Nb4Rh4As3P (Pm) | r²SCAN | unit cell dimension a 6.445 angstrom | b 3.836 angstrom | c 7.343 angstrom | ρ 9.505 g/cm³ | average nearest-neighbour interatomic distance 2.468 angstrom | β angle of the conventional unit cell 90.03 °
Ni-Pd-Au-In compound Ni₂Pd₄Au₃In₃ (P3m1, #156), on the lattice of Ni2Pd4Cu3In3 | vdW-DF-C09 | N(E) within ~0.4 eV of E_F 0.531 states/eV per atom
BiNb2Te3 (P-3m1) | vdW-DF-cx | volume per atom 25.1 Å^3/atom
C₁₀H₇N₃ (P1̄, #2), +1.2% biaxial strain in the (010) plane | HSE06+D3(BJ) | theoretical energy band gap 3.15 eV
titanium manganese cadmium carbide (Ti₂MnCdC) (P4/mmm, #123) | PBEsol+SOC | N(E) within ~0.4 eV of E_F 0.787 states/eV per atom
sodium calcium iron nitride (NaCa₂Fe₂N₃) (Cc, #9) | PBEsol+DMFT | largest long-lived d-shell local moment in the paramagnetic state 2.336 μB | largest instantaneous d-shell magnetic moment 2.660 μB
Tl₂VSCl₅ (I4mm, #107), +2% biaxial strain in the (001) plane | PET-OMat-S (machine-learned potential) | volume per atom 27.8 Å^3/atom
Ag2FeSiS4 (Pc), spins up-up-down-down | r²SCAN | magnetic moment 0.00 μB per atom
Nd2CuO4 (I4/mmm) | PBEsol+U | magnetic moment 0.82 μB per atom
C₂H₄N₂Te₂ (P2₁/c, #14) | r2SCAN+D3(BJ) | theoretical energy band gap 1.17 eV
Cd5Mg2S6Se (R3m) | AK13 | reciprocal of the direction-averaged inverse hole effective mass 0.801 m₀
KAgC₂N₂ (R3̄m, #166) | WC | electron band mass 0.93 m₀